crystal & symmetry & system & functional & result \\
\hline
PbFI & P4/nmm, no. 129 & - & GGA-PBEsol & lowest zone-centre optic mode frequency (negative when imaginary) 40.20 cm⁻¹; direction-averaged optical dielectric constant 5.978; orientationally averaged refractive index in the long-wavelength limit 2.445 \\
CsGeClI2 & Pmmm, no. 47 & - & GGA-PBE & lowest zone-centre optic mode frequency (negative when imaginary) -180.2 cm⁻¹ \\
Rb3HI2 & P4/mmm & - & PBE+D3(BJ) & lowest zone-centre optic mode frequency (negative when imaginary) -59.58 cm⁻¹ \\
Nb2AsP & Imm2, no. 44 & - & PET-OMat-S (machine-learned potential) & lowest zone-centre optic mode frequency (negative when imaginary) 154.7 cm⁻¹ \\
Pt2Pd2GeSi3 & Pm, no. 6 & - & MACE-MPA-0 (machine-learned potential) & lowest zone-centre optic mode frequency (negative when imaginary) 52.93 cm⁻¹ \\
YScGaN3 & Pm, no. 6 & - & MACE-MPA-0 (machine-learned potential) & lowest zone-centre optic mode frequency (negative when imaginary) 79.16 cm⁻¹ \\
ThAu2Al2 & P4/nmm, no. 129 & (110) in-plane biaxial strain of -1.5% & r²SCAN & lowest zone-centre optic mode frequency (negative when imaginary) 52.52 cm⁻¹ \\
SrFeSnBi & I4/mmm, no. 139 & - & MACE-MPA-0 (machine-learned potential) & lowest zone-centre optic mode frequency (negative when imaginary) -50.15 cm⁻¹ \\
Na3AsSe4 & I-43m, no. 217 & - & GGA-PBEsol & lowest zone-centre optic mode frequency (negative when imaginary) 54.11 cm⁻¹ \\
GeSSe & P63mc & - & PET-OMat-S+D3(BJ) (machine-learned potential) & lowest zone-centre optic mode frequency (negative when imaginary) 28.89 cm⁻¹ \\
Na3AuCl4 & I4/mmm, no. 139 & - & PET-OMat-S (machine-learned potential) & lowest zone-centre optic mode frequency (negative when imaginary) 26.18 cm⁻¹ \\
demicheleite-(Br) (BiSBr) & - & (100) plane strained biaxially by -4.5%, remaining dimensions unchanged & PBE+D3(BJ) & lowest zone-centre optic mode frequency (negative when imaginary) 36.34 cm⁻¹; direction-averaged optical dielectric constant 9.813; orientationally averaged refractive index in the long-wavelength limit 3.133 \\
HfCuAl & F-43m, no. 216 & - & optB88-vdW & lowest zone-centre optic mode frequency (negative when imaginary) 205.5 cm⁻¹ \\
LaHgAl3 & I4mm, no. 107 & - & GGA-PBE & lowest zone-centre optic mode frequency (negative when imaginary) 42.74 cm⁻¹ \\
Mg7La & P4/mmm & -2% biaxial strain in the (001) plane & SevenNet-l3i5 (machine-learned potential) & lowest zone-centre optic mode frequency (negative when imaginary) 86.43 cm⁻¹ \\
MgZn3S4 & P3m1 & - & GGA-PBEsol & lowest zone-centre optic mode frequency (negative when imaginary) 51.52 cm⁻¹; direction-averaged optical dielectric constant 5.517; orientationally averaged refractive index in the long-wavelength limit 2.349; refractive index difference n_e − n_o -0.019 \\